First-principles data

crystal & symmetry & system & measured & functional & remark & electron work function [eV] \\
\hline
Gd2O2Se & P-3m1 & (10-11) surface, 9.0 Å film & - & PBEsol & - & 1.90 \\
CuAl2-type NiZr$_2$ & - & (101) facet, 8.0 Å film & - & r2SCAN & - & 3.48 \\
Ag$_2$CdLi & Fm$\bar{3}$m, #225 & (110) facet, 6.9 Å film & - & r2SCAN & - & 3.95 \\
Au$_2$Pd & I4/mmm, #139 & (001) facet, 6.0 Å film & - & PBEsol & - & 5.33 \\
CoH$_3$Zr & Cmcm, #63 & (100) facet, 7.1 Å film & - & PBE & - & 3.72 \\
Mo$_2$W$_3$ & Fmmm, #69 & (010) facet, 4.5 Å film & - & PBEsol & - & 4.63 \\
FeAl & - & (110) film, about 8 Å thick, with Sn for the outermost Al & - & PBE & - & 4.19 \\
TlGaSSe & - & Cd substituting for Tl in a sheet, 11.1% Cd & - & PBE+D3(BJ) & doubtful & 5.33 \\
TiO & - & (10-11) film, about 7 Å thick, with S for the outermost O & - & r2SCAN & - & 4.32 \\
Ti2CuAl & Pmmm & (110) surface, 9.3 Å film & - & PBEsol & - & 4.38 \\
GeNi$_2$Si & Pmc2$_1$, #26 & (010) facet, 11.5 Å film & - & PBEsol & - & 4.42 \\
PdPtZn$_2$ & Pmmm, #47 & (110) facet, 4.4 Å film & - & PBEsol & - & 4.80 \\
CsVAs2Te7 & C2 & (100) surface, 15.9 Å film & - & PBE & - & 4.56 \\
Fe & Fm$\bar{3}$m, #225 & (111) facet, 21.6 Å film & Fe (Im-3m): work function 4.3 eV (single crystal, (111) face) & r2SCAN & doubtful & 5.21 \\
NbSnPtSe4S2 & - & sheet & - & optB88-vdW & doubtful & 5.07 \\
GeIrNi & P4/nmm, #129 & (001) facet, 18.3 Å film & - & PBE & - & 4.85 \\